First-principles data

With rev-vdW-DF2, we obtain for H elimination from adsorbed SiH2Cl2 to adsorbed SiHCl2 on Si-terminated IrSi(011) (lattice axes b < a < c) carrying 7.6 preadsorbed Si/nm² (lateral cell area: 1.57 nm²) (remark: not checked against measurements; a pose with a barely broken bond is lower; an adsorbed state may be short-lived) an energy of reaction with all species adsorbed separately of -0.95 eV. Calculations on an O atom (bonded to 1 In and 3 Zn; 3.68 Å from the defect) at interstitial H (charge -1; as H on metal; nearest metals Zn at 1.7 Å, Zn at 1.7 Å, Zn at 2.6 Å, Zn at 2.7 Å and Zn at 2.9 Å) in amorphous indium zinc oxide with an atomic In:Zn ratio of 1:2 with DFT (r2SCAN) (remark: not checked against measurements; a learned potential made the glass; usually not the lowest form at this charge; includes a lasting rearrangement of the glass; without the cell's charged background, about 0.2 eV higher per unit of positive charge; with the core hole its sign may differ) yield a ΔE_B(O 1s, initial state) with respect to the pristine-film O average of -0.32 eV and an O 1s binding energy shift in the initial-state approximation, relative to the same atom without the defect of 0.07 eV.